DFT results

With r²SCAN, we obtain for Cu on Mg's site in MgO in Fm-3m (charge -1) a distance from Cu to O (the 6 nearest O) of 2.22 Å and a stretching force constant between Cu and O (the 6 nearest O) of 1.4 eV/Å².